Within PBEsol ΔSCF on r²SCAN+rVV10 geometries, a surface Y atom (bonded to 5 O, and to 2 F of the adsorbate; 0.8 Å below the adsorbate-free surface's top heavy atom) beside reacted MoF6 (split into F5Mo (on O and Y) and F (on Y)) on adsorbate-free Y$_{2}$O$_{3}$(111) in the bixbyite structure (adsorption density 0.52 nm⁻²) (remark: its lab check passed, but had no case like this; its calibration, in a metal, may not carry over; other products may be lower; less sure for a transition metal in a compound) is found to have an Y 3d5/2 BE (vs. E$_{vac}$ of the adsorbate-free surface, one-point calibration to experiment) of 161.07 eV.